| compound | symmetry | measured | functional | superconducting transition temperature from isotropic Eliashberg theory [K] |
|---|---|---|---|---|
| Nb2ReOs | Fm-3m | - | isotropic Eliashberg theory in PBEsol | 10.5 |
| Heusler LiAg2In | - | - | isotropic Eliashberg theory in PBEsol | 0.1 |
| Ba2AgS2Br2 | I4/mmm | - | isotropic Eliashberg theory in PBEsol | 0.0 |
| TlBi2 | Cmmm | TlBi2 (phase not stated): superconducting temperature 6.5 K | isotropic Eliashberg theory in PBEsol | 4.4 |
| BaPtIn2 | Cmcm | - | isotropic Eliashberg theory in PBEsol | 0.0 |
| Hf4PtAg | P4/mmm | - | isotropic Eliashberg theory in PBEsol | 0.2 |
| ThBi | Fm-3m | - | isotropic Eliashberg theory in PBEsol | 0.0 |
| Ti2Mo | P-3m1 | - | isotropic Eliashberg theory in PBEsol | 9.5 |
| LaYSn6 | Fm-3m | - | isotropic Eliashberg theory in r²SCAN | 5.9 |
| LiRhBeAl | F-43m | - | isotropic Eliashberg theory in PBEsol | 1.3 |
| SrGa | Cmcm | - | isotropic Eliashberg theory in PBEsol | 1.0 |
| RuOsSi2 | Fm-3m | - | isotropic Eliashberg theory in PBEsol | 0.0 |
| Hf3Nb3H | Pmm2 | - | isotropic Eliashberg theory in PBEsol | 10.5 |
| ThRu2P2 | I4/mmm | - | isotropic Eliashberg theory in PBEsol | 0.3 |
| BaPdSi3 | I4mm | - | isotropic Eliashberg theory in r²SCAN | 3.4 |
| PdAuBi2 | P-3m1 | - | isotropic Eliashberg theory in PBEsol | 0.6 |